First-principles data

compound; system; theory; remark; minimum segregation energy over all sites, relative to a substitutional site in bulk Cu (negative if bound) [eV]
Bi solute atom in the Σ9 (114)/[11̄0] symmetric tilt GB of face-centred cubic Cu; one solute atom per 1.08 nm²; RPBE; the same calculation in r2SCAN missed its lab check; -0.84